First-principles data

monoclinic Ni₃Pd₃C₂ in C2, monoclinic; BEEF-vdW (remark: doubtful: it includes the strain energy of another functional's geometry); ΔE_mix vs. R3̄c Ni₃C and R3̄c Pd₃C: 43.98 meV per atom